Computed values

## polar orthorhombic (Pca21) HfO2 with Sc on 6.25% of the cation sites and compensating vacancies on 1.56% of the O sites, coherent with the (111) plane of the polar phase at -3% biaxial strain, in its own most stable orientation, one SQS supercell (Hf30Sc2O63)
r2SCAN+rVV10 results
average Bader charge per Sc atom: 2.10 e
average Bader charge per Hf atom: 2.72 e
average Bader charge per O atom: -1.36 e